First-principles data

When AlMe3 adsorbed on amorphous SiO2 with 4.1 Si-CH3 per nm² (non-dissociative adsorption, θ = 0.69 nm⁻²) is calculated with RPBE-D3//r2SCAN+rVV10 (remark: not checked against measurements; one small patch, and a learned potential made the glass; counts from the monomer, though the vapour can be largely dimers; at best metastable, as a reacted form is lower in r2SCAN+rVV10), the electronic adsorption energy ΔE_ads, exothermic negative is -0.68 eV. When AlCl3 adsorbed on Mo(110), with half a layer of O in threefold hollows (2×1) (coverage 0.89 per nm², intact) is calculated with rev-vdW-DF2 (remark: not checked against measurements; counts from the monomer, though the vapour can be largely dimers; at best metastable, as a reacted form is lower in r2SCAN+rVV10), the electronic adsorption energy ΔE_ads, exothermic negative is -1.94 eV. We ran r2SCAN+rVV10 on Si2Cl6 adsorbed on bare C54-TiSi2(001) (coverage 0.64 per nm², intact) (remark: not checked against measurements; partly dissociated, with a bond stretched by over 18%; the thin slab distorts; the surface is metastable, as it has a lower form; at best metastable, as a reacted form is lower in r2SCAN+rVV10; a bond of the surface opens) and found that its electronic adsorption energy ΔE_ads, exothermic negative is -2.60 eV. When ZrCl4 adsorbate on the (110) face of fluorinated rutile TiO2, 5.2 terminal F/nm² and 5.2 bridging F/nm² (non-dissociative adsorption, θ = 0.87 nm⁻²) is calculated with HSE06-D3//r2SCAN+rVV10 (remark: not checked against measurements; depends on the slab's thickness; the surface is metastable, as it has a lower form), the electronic adsorption energy ΔE_ads, exothermic negative is -0.81 eV. We ran RPA+rSE@PBEsol//r2SCAN+rVV10 on AlMe2Cl adsorbed on Si0.5Ge0.5(100)-(2×1), with one Cl on each dimer atom (coverage 0.82 per nm², intact) (remark: not checked against measurements; one random arrangement of the alloy; counts from the monomer, though the vapour can be largely dimers; at best metastable, as a reacted form is lower in r2SCAN+rVV10) and found that its electronic adsorption energy ΔE_ads, exothermic negative is -0.60 eV. We ran optB88-vdW//rev-vdW-DF2 on the MoO2Cl2 adsorbate on a tetragonal MoSi2(112) slab with Si termination and a pre-existing H adlayer of 7.3 atoms nm⁻² (surface cell area 1.24 nm²) (remark: the same calculation in rev-vdW-DF2 missed its lab check on clean surfaces; the surface itself rearranges; the layer rearranges into a higher form than its reference, and a lower one may exist; an adsorbed state may be short-lived; it may split as it lands) and found that its adsorbate binding energy (negative = attractive) is -2.59 eV and its shift in adsorption energy vs. the clean surface (positive if weaker) is 0.43 eV. We ran r2SCAN+rVV10 on SiHCl3 bound to hydroxylated bixbyite-phase Y2O3(111), areal density of bridging OH 3.1/nm² (non-dissociative adsorption, θ = 0.52 nm⁻²) (remark: not checked against measurements; at best metastable, as a reacted form is lower in r2SCAN+rVV10) and found that its electronic adsorption energy ΔE_ads, exothermic negative is -2.23 eV. We ran r2SCAN+rVV10 on hexamethyldisiloxane adsorbed on hydroxylated α-Al2O3(0001), with 15.3 bridging OH per nm² (non-dissociative adsorption, θ = 0.73 nm⁻²) (remark: not checked against measurements) and found that its electronic adsorption energy ΔE_ads, exothermic negative is -0.77 eV. We ran RPBE//rev-vdW-DF2 on WF3 on the (110) surface of tungsten (remark: the same calculation in rev-vdW-DF2 missed its lab check) and found that its adsorbate binding energy (negative = attractive) is -4.23 eV and its formation energy relative to W(s), HF(g) and H2(g) is -2.41 eV. When Si(OEt)4 adsorbed on Si(100)-(2×1), with one Cl on each dimer atom (non-dissociative adsorption, θ = 0.85 nm⁻²) is calculated with ωB97M-V//r2SCAN+rVV10 (remark: not checked against measurements), the electronic adsorption energy ΔE_ads, exothermic negative is -0.66 eV. When Br2 adsorbed on the amorphous HfO2 surface carrying 6.7 OH per square nanometre (non-dissociative adsorption, θ = 0.84 nm⁻²) is calculated with ωB97M-V//r2SCAN+rVV10 (remark: not checked against measurements; one small patch, and a learned potential made the glass), the electronic adsorption energy ΔE_ads, exothermic negative is -0.58 eV. When RhCp(CO)2 adsorbed on Rh(111) precovered with 5.1 H per nm² (surface cell area 1.57 nm²) is calculated with optB88-vdW//rev-vdW-DF2 (remark: the same calculation in rev-vdW-DF2 missed its lab check on clean surfaces), the adsorbate binding energy (negative = attractive) is -3.13 eV. We ran r2SCAN+rVV10 on HfF4 on O-terminated TiN(111), with 1 ML O in the next-layer N sites and 1/3 of the O atoms capped by H (non-dissociative adsorption, θ = 1.08 nm⁻²) (remark: not checked against measurements; an idealized termination) and found that its electronic adsorption energy ΔE_ads, exothermic negative is -1.88 eV. When (2,4-dimethylpentadienyl)(ethylcyclopentadienyl)ruthenium adsorbed on bare RuO2(110) (non-dissociative adsorption, θ = 0.85 nm⁻²) is calculated with vdW-DF2 (remark: the same calculation in r2SCAN+rVV10 missed its lab check), the electronic adsorption energy ΔE_ads, exothermic negative is -1.38 eV. We ran rev-vdW-DF2 on N2H4 on Ir(111) with 13.6 preadsorbed F atoms per nm² (surface cell area 1.03 nm²) (remark: this method missed its lab check on clean surfaces) and found that its adsorbate binding energy (negative = attractive) is -4.53 eV and its shift in adsorption energy vs. the clean surface (positive if weaker) is -2.81 eV. We ran RPBE//rev-vdW-DF2 on Al(N(CH3)2)3 adsorbed on Al/Rh-terminated RhAl(110) precovered with 12.4 F per nm² (surface cell area 1.77 nm²) (remark: the same calculation in rev-vdW-DF2 missed its lab check on clean surfaces; the surface itself rearranges; the layer rearranges into a higher form than its reference, and a lower one may exist; an adsorbed state may be short-lived; the layer has a lower arrangement that the search missed; may include a further rebuilding of the surface) and found that its adsorbate binding energy (negative = attractive) is -0.37 eV. We ran HSE06-D3//r2SCAN+rVV10 on adsorbed H2S on fluorinated bixbyite-phase In2O3(111) with an F density of 10.1 nm⁻² (non-dissociative adsorption, θ = 0.56 nm⁻²) (remark: not checked against measurements; one of several forms of this termination; a bond of the surface opens) and found that its electronic adsorption energy ΔE_ads, exothermic negative is -1.17 eV. When H2O adsorbed on β-Si3N4(0001) with 6.0 Cl and 6.0 NH per nm² (coverage 0.67 per nm², intact) is calculated with RPBE-D3//r2SCAN+rVV10 (remark: not checked against measurements; at best metastable, as a reacted form is lower in r2SCAN+rVV10), the electronic adsorption energy ΔE_ads, exothermic negative is -0.15 eV. We ran r2SCAN+rVV10 on HF on fluorinated wurtzite ZnO(10-10), surface F density 11.9 × 10¹⁴ cm⁻² (non-dissociative adsorption, θ = 0.75 nm⁻²) (remark: not checked against measurements; the surface is metastable, as it has a lower form; at best metastable, as a reacted form is lower in r2SCAN+rVV10) and found that its electronic adsorption energy ΔE_ads, exothermic negative is -0.61 eV. When hexafluoroacetylacetone (enol) adsorbed on Ru(0001), with a quarter layer of O in hcp hollows (2×2) (non-dissociative adsorption, θ = 0.99 nm⁻²) is calculated with rev-vdW-DF2 (remark: not checked against measurements), the electronic adsorption energy ΔE_ads, exothermic negative is -1.06 eV. When SiCl4/RhSi(011) (MnP-type, Si-terminated, axes b < a < c) is calculated with rev-vdW-DF2 (remark: this method missed its lab check), the adsorbate binding energy (negative = attractive) is -0.43 eV and the formation energy referenced to gas-phase HCl, SiH4 and H2 is -3.59 eV. We ran RPBE//rev-vdW-DF2 on an atom of fluorine bound to the aluminum-terminated (100) face of RuAl already covered with 7.4 carbon atoms per square nanometer (surface cell area 1.07 nm²) (remark: the same calculation in rev-vdW-DF2 missed its lab check on clean surfaces; the surface itself rearranges; the layer rearranges into a lower form than its reference; the layer has a lower arrangement that the search missed; the search may have missed a lower arrangement of the layer) and found that its adsorbate binding energy (negative = attractive) is -5.42 eV and its shift in adsorption energy vs. the clean surface (positive if weaker) is 0.14 eV. We ran ωB97M-V//r2SCAN+rVV10 on SiHMe3 adsorbed on 4H-SiC(0001), with one H on each top Si atom (non-dissociative adsorption, θ = 1.02 nm⁻²) (remark: not checked against measurements) and found that its electronic adsorption energy ΔE_ads, exothermic negative is -0.32 eV. We ran r2SCAN+rVV10 on benzaldehyde adsorbed on bare α-MoO3(010) (non-dissociative adsorption, θ = 0.77 nm⁻²) and found that its electronic adsorption energy ΔE_ads, exothermic negative is -0.53 eV.